Calculated properties

formula	space group	method	result	expt.
Y2Mo3Si4 (110)	P21/c, #14	r²SCAN	work function 2.81 eV	-
6H-SiC (11-20)	P63mc, #186	r²SCAN	surface energy 3.09 J/m2	SiC (hexagonal, P63mc): mean surface energy 3 J/m²